compound & space group & theory & result \\
\hline
Ga$_5$N$_3$O$_3$ & No. 25 & DFT-PBEsol & softest optical mode frequency at q = 0 (negative if unstable) 68.29 1/cm \\
GeSi$_2$ & No. 63 & DFT-r2SCAN & ρ 4.149 g cm⁻³; mean NN distance 2.537 Å; unit cell dimension a 3.438 Å; unit-cell edge length b 17.32 Å; unit cell dimension c 3.463 Å; average distance from the Ge site to its 10 nearest neighbors 2.905 Å \\